[B3LYP-D4/C-PCM with no outer waters] Fe(OH)(H2O)5⁺ (aq), octahedral, S = 2: Fe–O(hydroxo) bond length = 1.942 Å, shortest Fe–O(water) distance = 2.200 Å, maximum Fe–O distance to coordinated water = 2.263 Å
[B3LYP-D4/C-PCM with no outer waters] Fe(OH)2(H2O)4⁺ (aq), distorted octahedral, sextet: Fe–O(hydroxo) bond length = 1.866 Å, shortest Fe–O(water) distance = 2.157 Å, maximum Fe–O distance to coordinated water = 2.218 Å